DFT results

| formula | space group | case | functional | electron band mass [mₑ] |
|---|---|---|---|---|
| Sn2GeSiO8 | Cmm2, no. 35 | - | PBE | 0.22 |
| WMoS4 | P-6m2, no. 187 | +1% uniaxial strain along [11-20] | optB88-vdW | 0.72 |